DFT results

Task: estimate the r2SCAN meta-GGA result for CaAgScF6 in P42nm, no. 102.
Answer: silver electric field gradient (Vzz) -3.85 ×10²¹ V/m², η of the EFG at Ag 0.88, calcium electric field gradient (Vzz) 1.63 ×10²¹ V/m², η of the EFG at Ca 0.05, magnitude of the Ca quadrupole coupling constant 1.61 MHz and highest Ca NQR frequency 0.345 MHz

Q: What does r2SCAN meta-GGA give for Na4NpO4 in C2/m, no. 12?
A: The net magnetic moment μ is 0.00 μB per atom.